Computed values

wurtzite mercury sulfide | HSEsol (remark: doubtful: it includes the strain energy of another functional's geometry) | energy relative to the P3221 structure -20.71 meV/atom